DFT results

1. melt-quenched amorphous InGaZnO4 (quench rate 3 K/ps), Ga atom (bonded to 4 O; 2.40 Å from the defect) at interstitial H (charge -1; as a hydroxyl; nearest metals Ga at 2.4 Å, Zn at 2.6 Å, Ga at 2.6 Å, In at 2.7 Å and In at 2.9 Å): r2SCAN (remark: not checked against measurements; a learned potential made the glass; metals trap two of the electrons, and in HSE06 such forms are almost never as stable as charge +1; includes a lasting rearrangement of the glass; without the cell's charged background, about 0.2 eV higher per unit of positive charge; with the core hole its sign may differ) Ga 1s binding energy shift in the initial-state approximation, relative to the Ga mean in the pristine film 0.02 eV, initial-state Ga 1s core-level binding energy shift relative to the same atom in the defect-free structure 0.01 eV